DFT results

r²SCAN predicts that a perfect crystal of hcp Ru (pulled normal to (11-22) at 0 K with the lateral lattice held and no shear, in its smallest cell, which allows no slip) has a mean in-plane stress at the peak normal stress, tension positive of 24.6 GPa.

r²SCAN predicts that the Cu Σ5 (310)[001] symmetric tilt grain boundary (fcc) (40-site bicrystal supercell, smallest width 3.6 Å, 12 Å between boundaries, stretched along the boundary normal at 0 K with lateral dimensions fixed, 520 eV energy cutoff) has a mean in-plane stress at the peak normal stress, tension positive of 12.4 GPa and a shear component of the traction on the boundary plane at the maximum normal stress of 0.0 GPa.